reduced-density amorphous InGaZnO4 (ρ = 5.24 g cm⁻³), Ga atom (with a share of the trapped electrons; neighbours O at 1.85, 1.85 and 1.87 Å; nearest metal Zn at 2.55 Å; 1.63 Å from the defect) at an O vacancy (charge 0; the missing O was bonded to 1 Ga and 2 Zn; nearest metals Zn at 1.4 Å, Zn at 1.6 Å, Ga at 1.6 Å, Zn at 3.5 Å and Ga at 3.6 Å) by r²SCAN (remark: not checked against measurements; a learned potential made the glass; with the core hole its sign may differ) => Ga 1s binding energy shift without final-state effects, relative to the Ga average in the defect-free film -0.16 eV, initial-state Ga 1s core-level binding energy shift relative to the same atom in the defect-free structure 0.58 eV
diamond(100) slab with F surface coverage of 19.8 atoms per square nanometre, built from the bare (2×1) surface with symmetric dimers, reaction HF(g) → F(surface) + 1/2 H2(g), surface area of 1.01 nm² per cell by HSE06//r²SCAN+rVV10 (remark: r2SCAN+rVV10 missed its lab check on metals; a rebuilt layer, which a real surface needn't reach; r2SCAN+rVV10's magnetism here may be an artefact; this coverage is unstable against its neighbours, or a lower structure was missed) => average reaction energy from zero to this coverage -0.11 eV
polar o-phase of HfO2 (Pca2₁), coherent (nucleation-free) switching through Pbcm, oxygen shifting across the cation planes, (011) film, +2% biaxial strain by r²SCAN (remark: the same calculation in r2SCAN+rVV10 missed its lab check; real films switch at far lower fields) => intrinsic coercive field from the maximum slope of the switching path, forward 17.3 MV/cm, intrinsic coercive field from the maximum slope of the switching path, backward 17.3 MV/cm
Ru (0001), bare, reaction Hf(MeCp)2Me(OMe) → C14H19HfO* + H* (by C-H scission; Hf(MeCp)2Me(OMe) = methoxo(methyl)bis(methylcyclopentadienyl)hafnium) at a full inhibitor layer of pyridine (bound by pyridine → pyridine*; 2.5 per nm²), less one molecule per cell,, 10 Pa gas pressure, 1.57 nm² cell by transition-state theory on optB88-vdW//r²SCAN+rVV10 (remark: not checked against measurements; an unconfirmed saddle; with estimated vibrations) => Arrhenius activation energy referenced to the adsorbed state at 250 °C 0.26 eV, log10(k/s⁻¹) from the adsorbed state at 250 °C 10.6, log10 of the backward rate constant (s⁻¹) at 250 °C 5.4, log10 of the probability of reaction per gas-surface collision at 250 °C 0.0
(0001) face of beta-Si3N4 carrying 6.0 NH2 sites and 6.0 NH sites per nm², band of the bend of NH bonded to two Si (one mode per cell) at the reacting site after the step N-MoF5* + N2H4 → N-MoF4(NHNH2)* + HF (earlier: MoF6 binds at N-H and loses F as HF; one surface proton had also moved), in-plane cell area of 1.5 nm² by rev-vdW-DF2 (remark: not checked against measurements; the product may have lower forms) => surface-normal component of the infrared intensity per cell 3.0 km/mol
amorphous Ga-Zn oxide (Ga:Zn = 1:2), O atom (bonded to 4 Zn; 2.80 Å from the defect) at interstitial H (charge +1; as a hydroxyl; nearest metals Zn at 2.5 Å, Zn at 2.5 Å, Zn at 2.5 Å, Zn at 2.9 Å and Ga at 2.9 Å) by LAK on r²SCAN geometries (remark: such values missed their lab check; a learned potential made the glass) => ¹⁷O NMR quadrupolar coupling parameter C_Q -2.32 MHz
hydroxylated monoclinic ZrO2(-111) with 4.5 bridging OH nm⁻², reaction [C6H6N]* + Ru(tmm)(CO)3 → [C6H6N]Ru(tmm)(CO)2* + CO (Ru(tmm)(CO)3 = tricarbonyl(trimethylenemethane)ruthenium) at a full inhibitor layer of aniline (bound by aniline + OH* → C6H6N* + H2O; 2.3 per nm²), 10 Pa gas pressure, 1.33 nm² cell by transition-state theory on rev-vdW-DF2//r²SCAN+rVV10 (remark: not checked against measurements; an unconfirmed saddle; with estimated vibrations) => Arrhenius activation energy referenced to the adsorbed state at 250 °C 2.07 eV, log10(k/s⁻¹) from the adsorbed state at 250 °C -6.8, log10 of the backward rate constant (s⁻¹) at 250 °C 9.3, log10 of the probability of reaction per gas-surface collision at 250 °C -17.7
single gas-phase pair of neutral Ca and Br atoms, lowest-energy electronic state found by scalar-relativistic r²SCAN => E_HOMO at R = 0.6 Å -4.37 eV, E_HOMO at R = 0.7 Å -4.50 eV, E_HOMO at R = 0.8 Å -2.97 eV, E_HOMO at R = 0.9 Å -1.89 eV, E_HOMO at R = 1 Å -3.09 eV, E_HOMO at R = 1.1 Å -2.51 eV
H-covered (000-1) surface of the 4H polytype of SiC, with bilayer steps, reaction SiH4(g) + H* → SiH3* + H2(g) (exchange with a surface group; the molecule's Si atom gives one of its own H atoms to the leaving group, and takes the surface's) at a surface Si atom at a step's edge, A = 2.62 nm² per surface cell by HSE06-D3(BJ)//r²SCAN+rVV10 (remark: not checked against measurements) => activation energy from the adsorbed state 2.36 eV, apparent barrier referenced to separated reactants 2.06 eV, reverse barrier height with respect to the products in their adsorbed state 2.02 eV, overall energy barrier including desorption (largest rise from any state to a later one) 2.36 eV
bare (111)-oriented silver surface, ordered monolayer of the carboxylic acid C5H10O2 (R-COOH → RCOO* + ½ H2, R = butyl), packing density 3.97 molecules/nm², 2 per supercell by BEEF-vdW on rev-vdW-DF2 geometries (remark: this kind of calculation missed its lab check; such changes were mostly too negative) => change in work function after coating (Δφ) -0.04 eV
electron-impact cracking of MoH(CO) gas to MoH⁺ + CO + 2e⁻ by B2GP-PLYP-D3(BJ)//ωB97X-D3(BJ) (remark: not checked against measurements) => 0 K thermochemical limit for the reaction 8.49 eV
vacuum-separated Hf0.5Zr0.5O2 (001) slab containing 6 cation planes and constructed from the non-centrosymmetric orthorhombic structure (space group Pca2_1), polar axis c, Hf and Zr in alternate planes, at -3% biaxial strain, bare, faces named by its polarization as cut by r²SCAN+rVV10 (remark: not checked against measurements) => in-plane σ_bulk parallel to the 4.89 Å cell edge at the same strain (σ > 0 in tension) -15.29 GPa, bulk stress σyy at the same strain (y in-plane and perpendicular to the 4.89 Å cell edge, tension positive) -16.80 GPa, magnitude of the in-plane shear component of the bulk stress tensor at the same strain (x along the 4.89 Å cell vector) 0.21 GPa
solid Mo(C5H4tBu)2Br2, crystal type: molecular, space group: P21212, formula units per primitive cell: 2 by PBE0-D4//rev-vdW-DF2 (remark: the same calculation in rev-vdW-DF2 missed its lab check on differences between like compounds; melting and decomposition are ignored; this method overstates metal-organics' vapor pressures, on average over tenfold) => log10 of the vapor pressure in Pa at 25 °C -7.3, log10 of the vapor pressure in Pa at 225 °C 2.2, log10 of the vapor pressure in Pa at 275 °C 3.5, log10 of the vapor pressure in Pa at 325 °C 4.5, temperature giving 1 Torr saturation vapor pressure over the solid 495 K
amorphous In-Ga-Zn oxide (In:Ga:Zn = 3:1:1), O atom (bonded to 2 In, 1 Ga and 1 Zn; to 2 In and 1 Zn without the defect; 3.42 Å from the defect) at interstitial H (charge -1; as a hydroxyl; nearest metals Zn at 2.5 Å, Ga at 2.5 Å, Zn at 2.5 Å, In at 2.6 Å and In at 2.8 Å) by r²SCAN (remark: such values missed their lab check; a learned potential made the glass; it may ionize in a larger cell; metals trap two of the electrons, and in HSE06 such forms are almost never as stable as charge +1; includes a lasting rearrangement of the glass) => ¹⁷O NMR quadrupolar coupling parameter C_Q 3.03 MHz, EFG tensor asymmetry 0.83
gas-phase dissociation GeMe3(dmae) → GeMe3 + dmae, dmae: 2-dimethylaminoethoxo by PBE0-D3(BJ)//ωB97X-D3(BJ) (remark: not checked against measurements) => bond cleavage energy at 0 K 3.73 eV
the gas-phase dissociative electron attachment e⁻ + SiMe2 → SiMe + CH3⁻ by ωB97M-V//ωB97X-D3(BJ) (remark: not checked against measurements) => 0 K thermochemical limit for the reaction 3.17 eV